DFT results

compound & space group & system & theory & remark & result & measured \\
\hline
SnGeHfSiO8 & #44 & - & PBE & doubtful: it includes the strain energy of another functional's geometry & enthalpy of formation -2.16 eV atom⁻¹ & - \\
chalcopyrite copper gallium telluride & - & - & r2SCAN & - & cell volume per atom 27.3 Å³/atom & - \\
InAlSe3 & #194 & same cell size and shape as InAlS3 & PBEsol & - & calculated minimum direct band gap 0.810 eV & - \\
Ba4Te3Se & #221 & - & HSE06 & - & calculated minimum direct band gap 2.107 eV & - \\
SnGe & #186 & - & GFN1-xTB (tight binding) & - & cell volume per atom 28.3 Å³/atom & - \\
Ga2AlP3 & #119 & - & MACE-MPA-0 (machine-learned potential) & - & G_VRH 42.37 GPa; E_VRH 109.1 GPa; elastic constant C11 150.5 GPa; elastic constant C12 39.01 GPa; elastic constant C13 66.65 GPa; elastic constant C33 123.7 GPa & - \\
2H-tin disulfide & - & (0001) in-plane biaxial strain of -0.5% & vdW-DF-cx & - & cell volume per atom 22.6 Å³/atom & - \\
MnGeVO4 & I212121 & - & PBE+U & - & a 6.076 Å; unit-cell edge length b 8.777 Å; lattice parameter c 12.22 Å & - \\
PbZnSSe & #123 & same cell size and shape as PbCdSSe & HSE06 & - & calculated electronic band gap 0.00 eV & - \\
InAl2N3 & #119 & same cell size and shape as GaAl2N3 & PBEsol & - & mean nearest-neighbor separation 1.879 Å; average nearest-neighbor distance at the 4-coordinate In site 2.063 Å & - \\
TiSi (titanium monosilicide) & #194 & - & PBEsol & - & enthalpy of formation -0.41 eV atom⁻¹ & TiSi (orthorhombic, Pnma): formation enthalpy -39.2 kcal/mol \\
Ga2Se2Te & R3m & - & PET-OMAD-S (machine-learned potential) & doubtful: it includes the strain energy of another functional's geometry & enthalpy of formation -0.32 eV atom⁻¹ & - \\
PtSSe & #12 & (001) in-plane biaxial strain of -1.6% & PBE+D3(BJ) & - & strain energy 6.254 meV atom⁻¹; average in-plane normal stress (+ tensile, − compressive) -3.490 GPa & - \\
GaSe (gallium selenide) & - & two-dimensional structure, uniaxial strain of +1.5% in the sheet plane, transverse to the shortest primitive vector & HSE06@PBE & - & IP 6.26 eV & - \\
Nb2VCN2 & #107 & - & MS2 & - & magnetic moment 0.30 μB per atom & - \\
Sr2HfZrO6 & #38 & at p = 4 GPa & PBE & - & longest Zr–neighbour distance in the first coordination sphere 2.092 Å; change in cell volume -2.526 % & - \\